DFT results

At the r2SCAN+rVV10 level, TbSb3Te6 [P21/m] shows a cell volume per atom of 33.3 Å3/atom.
According to r2SCAN, anti-ThCr2Si2-type BiGd$_{2}$O$_{2}$ has a cell volume per atom of 20.8 Å3/atom.